Computed values

When an O atom (neighbours Ga at 1.84 Å (which has 4 O), In at 2.12 Å (4 O), In at 2.16 Å (5 O)) in amorphous InGaZnO4 (cooled at 270 K/ps) (defect-free, quenched sample 7, 1 eV broadening, energy scale calibrated to ZnO's measured peak) is calculated with r2SCAN with a full core hole (remark: such values missed their lab check; a learned potential made the glass), the onset of the O K-edge absorption (where the cross-section reaches 0.25 Mb) is 531.87 eV, the centroid of the O K-edge absorption (over 528 to 548 eV) is 538.36 eV, the peak energy of the O K-edge absorption (1st of 4 peaks) is 534.0 eV, the peak energy of the O K-edge absorption (2nd of 4 peaks) is 537.2 eV, the peak energy of the O K-edge absorption (3rd of 4 peaks) is 540.5 eV and the peak energy of the O K-edge absorption (4th of 4 peaks) is 546.4 eV.